[B3LYP-D4/C-PCM with no outer waters] [Mo(C2H5O7P2)(OH)(H2O)3]⁻(aq), octahedral, quartet, ligand bound by 2 phosphoryl O, protonated at alcohol O and phosphoryl O; ligand, in any protonation state: 1-hydroxyethane-1,1-diphosphonate: minimum Mo–O_phosphoryl distance = 2.066 Å, longest bond from Mo to a ligand phosphoryl O = 2.088 Å, Mo–OH bond length = 2.066 Å, shortest bond distance between molybdenum and an aqua ligand = 2.198 Å, longest Mo–OH2 bond length = 2.208 Å
[r2SCAN with half a core hole] amorphous Ga-Zn oxide (Ga:Zn = 1:1), mean spectrum of 8 random O atoms, defect-free, quenched sample 7, 1 eV broadening, energy scale calibrated to ZnO's measured peak (remark: not checked against measurements; a learned potential made the glass): height of the only peak in the O K-edge absorption cross-section = 1.12 Mb
[DFT-HSE06] bixbyite In2O3 in Ia-3, As on O's site, charge +2, spin 1/2, about C1 symmetry, nucleus: In with 6 O at 2.10 to 2.24 Å, 3.27 Å from the atom with the most spin (remark: this charge is never the stable one; the isotropic part lacks core polarization): principal ¹¹⁵In hyperfine coupling constant of smallest magnitude = 17.1 MHz, A(¹¹⁵In) principal value (second largest in magnitude) = 18.0 MHz, A(¹¹⁵In) principal value (largest in magnitude) = 23.3 MHz
[HSE06 on r2SCAN geometries] amorphous In-Zn-O with In:Zn = 1:3, O atom (of a hydroxyl; neighbours Zn at 1.97 Å (which has 5 O), Zn at 2.00 Å (4 O), Zn at 2.02 Å (4 O); H at 1.000 Å; 1.0 Å from the defect) at interstitial H (charge -1; as a hydroxyl; nearest metals Zn at 2.2 Å, Zn at 2.4 Å, Zn at 2.5 Å, Zn at 2.5 Å and Zn at 2.6 Å) (remark: such values missed their lab check; a learned potential made the glass; it may ionize in a larger cell; metals trap two of the electrons, and in HSE06 such forms are almost never as stable as charge +1): ¹⁷O C_Q = -4.20 MHz, asymmetry parameter of the nuclear quadrupole interaction = 0.12
[rev-vdW-DF2//r2SCAN+rVV10] initially adsorbate-free Si(111)-(2×2) with adatoms and rest atoms, bearing 2.0 adsorbed HBr per nm², reaction HBr(g) → HBr(surface, split or whole), 1.53 nm² cell (remark: r2SCAN+rVV10 missed its lab check on metals; a rebuilt layer, which a real surface needn't reach): avg. reaction energy, zero to current coverage = -2.70 eV, avg. reaction energy, initial coverage 0.7 nm⁻², final coverage as stated = -2.64 eV
[DFT-r2SCAN] wurtzite GaN, (Sc_{Ga} + Li_{Ga}) complex, charge -2, atom: Sc with 4 N at 1.98 to 2.12 Å, part of the defect: Sc Bader charge q (ground state) = 1.86 e
[PBEsol on rescaled r2SCAN geometries] RhSi in #62, free-standing (001) nanofilm (thickness 1.28 nm), 16 atomic layers, both faces Si-terminated and cut 0.93 Å above the next Rh layer, 300 K, current along [100] (remark: not checked against measurements): ballistic Landauer conductance per width = 3.02 G₀/nm, G_ballistic/A = 0.184 ×10¹⁵ S/m², ballistic conductance per unit area relative to bulk = 1.54, conductivity relative to bulk at the same constant relaxation time = 1.70
[DFT-r2SCAN] amorphous indium gallium zinc oxide with an atomic ratio of In:Ga:Zn = 3:1:1, Ga atom (bonded to 5 O; 3.72 Å from the defect) at interstitial H (charge -1; as a hydroxyl; nearest metals Ga at 2.5 Å, In at 2.6 Å, In at 2.7 Å, Zn at 2.8 Å and In at 2.8 Å) (remark: not checked against measurements; a learned potential made the glass; it may ionize in a larger cell; metals trap two of the electrons, and in HSE06 such forms are almost never as stable as charge +1; without the cell's charged background, about 0.2 eV higher per unit of positive charge; with the core hole its sign may differ): initial-state ΔBE(Ga 1s) vs. the Ga mean in the defect-free film = -0.03 eV, initial-state Ga 1s core-level binding energy shift relative to the same atom in the defect-free structure = 0.07 eV
[r2SCAN with a full core hole] amorphous InGaZnO4 of low density (4.75 g/cm³), random O atom, defect-free (remark: such values missed their lab check; a learned potential made the glass): onset energy E_onset of the O K absorption edge at 0.25 Mb (average of the 3 sites with a first coordination shell of 2 In, 1 Ga and 1 Zn, 1 eV broadening, calibrated against the measured ZnO peak) = 531.99 eV, site-averaged oxygen K-edge X-ray absorption onset for the 4 atoms bound to 2 indium and 1 zinc (taken at 0.25 Mb after 1 eV broadening and calibration to the experimental peak of ZnO) = 530.94 eV, site-averaged oxygen K-edge X-ray absorption onset for the 6 atoms bound to 1 indium and 2 gallium (taken at 0.25 Mb after 1 eV broadening and calibration to the experimental peak of ZnO) = 532.33 eV, onset energy E_onset of the O K absorption edge at 0.25 Mb (average of the 14 sites with a first coordination shell of 1 In, 1 Ga and 1 Zn, 1 eV broadening, calibrated against the measured ZnO peak) = 531.72 eV, onset energy E_onset of the O K absorption edge at 0.25 Mb (average of the 4 sites with a first coordination shell of 1 In, 1 Ga and 2 Zn, 1 eV broadening, calibrated against the measured ZnO peak) = 531.81 eV, site-averaged oxygen K-edge X-ray absorption onset for the 4 atoms bound to 1 indium and 2 zinc (taken at 0.25 Mb after 1 eV broadening and calibration to the experimental peak of ZnO) = 531.46 eV
[PBEsol on HSE06 geometries] amorphous Al2O3 on the (-201) surface of β-Ga2O3, O vacancy (charge +2; 0.8 Å into the β-Ga2O3 from the interface; nearest its centre are O at 1.9 Å, Ga at 2.2 Å and Ga at 2.3 Å) in a stack (remark: atoms' shifts narrowly missed their lab check; one small model of the interface; the glass has partly ordered; includes a wider rearrangement of the stack): defect-induced ΔE_B(O 1s) (initial state, one atom 2.8 Å from the defect center, higher of 2 distinct values there) = 0.76 eV, initial-state O 1s core-level shift (CLS) in binding energy due to the defect for a single atom at 2.9 Å from its centre (lower in value of 2 inequivalent sites there) = 0.42 eV, defect-induced ΔE_B(O 1s) (initial state, one atom 2.9 Å from the defect center, higher of 2 distinct values there) = 0.58 eV, defect-induced initial-state O 1s core-level shift for one atom 3.0 Å from the defect center = 0.70 eV, defect-induced initial-state Al 2p core-level shift for one atom 3.0 Å from the defect center = 0.53 eV, defect-induced initial-state O 1s core-level shift for one atom 3.1 Å from the defect center = 0.46 eV
[rev-vdW-DF2//r2SCAN+rVV10] CoCl2(10-14) with one added CoCl2 unit, reaction Co* + Cl* + HNMe2(g) → Co(NMe2)* + HCl(g) at the added Co atom (originally bonded to 4 Cl), 1.49 nm² cell (remark: not checked against measurements; its electronic state is in doubt): ligand uptake energy (negative = exothermic) = 0.04 eV
[PBE0-D3(BJ)//ωB97X-D3(BJ)] abstraction reaction HfCl4 + GeH3 → HfCl3 + GeH3Cl in the gas phase (remark: the same calculation in ωB97M-V missed its lab check on activation energies; the saddle lies below the separated products; a lower saddle may exist; strong spin-orbit coupling is left out): Δ‡H at 298 K (doublet PES, referenced to separated reactants) = 63.3 kJ mol⁻¹
[HSE06-D3(BJ)//r2SCAN+rVV10 with a ωB97M-V cluster correction] Ge(111), with one H on each top Ge atom, etch step (*Ge)Ge(OH)3 + HCl(g) → *GeH + GeCl(OH)3(g) (HCl breaking the last Ge-Ge back bond), 1.25 nm² cell (remark: r2SCAN+rVV10 missed its lab check on barriers): forward barrier from the adsorbed state = 1.78 eV, transition state energy E_TS referenced to the free reactants = 1.41 eV, E(TS) − E(adsorbed products) = 1.64 eV
[PW6B95-D3(BJ)//ωB97X-D3(BJ)] vapor-phase ligand metathesis of TiH3Cl with BH3 giving TiH4 and BH2Cl (remark: not checked against measurements): H(products) − H(reactants) at 298 K = 114.5 kJ mol⁻¹
[DFT-r2SCAN] Al7BN8 in Cm, Pt on B's site, an ordered alloy: Bader charge of the Pt atom in charge state +3 = 1.20 e, Bader charge of the Pt atom in charge state +2 = 1.05 e, Bader charge of the Pt atom in charge state +1 = 0.88 e, Bader charge of the Pt atom in charge state -2 = -0.06 e, Bader charge of the Pt atom in charge state -3 = -0.61 e
[r2SCAN+rVV10] hydroxylated α-quartz SiO2(0001) (9.7 geminal OH/nm²), C atom (in C4H12N, which has no bond to the surface; bonded to 2 H, N and C; one of 2 alike) of reacted HNEt2 (turned into C4H12N (with H from the slab, with no bond to the surface)), coverage 0.70 per nm² (remark: other products may be lower): internuclear distance of the carbon-hydrogen bond = 1.09 Å, internuclear distance of the carbon-nitrogen bond = 1.48 Å, bond distance R(C–C) = 1.51 Å, height above the topmost non-hydrogen atom of the adsorbate-free surface = 2.7 Å